- nickel monosilicide (NiSi), (001) thin film, slab thickness of about 11 Å: PBE lattice constant a 3.335 Å, b 5.200 Å, average nearest-neighbour interatomic distance 2.285 Å, z_max − z_min of the atomic positions 9.956 Å
- titanium orthosilicate (TiSiO₄) in No. 5: PBE lattice constant a 5.645 Å, b 9.775 Å, lattice constant c 9.166 Å, density 1.838 g/cc, average nearest-neighbour interatomic distance 1.680 Å, β (conventional cell) 90.01 deg
- CoNiSi₂ in No. 31, substitutional Sb impurity at the Si site (Sb_Si) (site 2 of 2), 6.25% Sb-doped, at a (100) biaxial strain of -1.5% (ordered structure's axes): PBEsol lattice constant a 3.299 Å, b 5.088 Å, lattice constant c 5.634 Å, ⟨d_NN⟩ (dopant site, 8-fold coordination) 2.524 Å, relative change in volume per atom 2.329 %
- yttrium orthoaluminate (YAlO₃) in No. 155, substitutional N impurity at the O site (N_O) (next to 2 Al and 2 Y), doped with 8.33% nitrogen: r2SCAN lattice constant a 5.362 Å, lattice constant c 13.86 Å, ⟨d_NN⟩ (dopant site, 4-fold coordination) 2.105 Å, relative change in volume per atom 1.161 %
- LiAg2Br3 in P2/m: PBEsol lattice constant a 5.628 Å, b 5.629 Å, lattice constant c 8.897 Å
- Ta₃NiSi₄ in No. 6, substitutional As impurity at the Si site (As_Si) (next to 2 Ni, 3 Si and 4 Ta), doped with 25% arsenic: PBEsol lattice constant a 4.962 Å, b 3.540 Å, lattice constant c 7.118 Å, ⟨d_NN⟩ (dopant site, 9-fold coordination) 2.628 Å, relative change in volume per atom 4.592 %
- CoCuSi₂ in No. 26: PBEsol lattice constant a 3.364 Å, b 5.621 Å, lattice constant c 5.141 Å
- AgAu in R-3m, Cu substituting for Ag, 1 in 16: PBEsol lattice constant a 2.869 Å, lattice constant c 14.03 Å, ⟨d_NN⟩ (dopant site, 12-fold coordination) 2.830 Å, relative change in volume per atom -0.823 %